compound  space group  case  theory  lowest ω_opt(Γ) (< 0 if imaginary) [cm^-1]
SiGe  Pmna  +4.5% shear strain between [100] and [010]  GFN1-xTB (tight binding)  64.43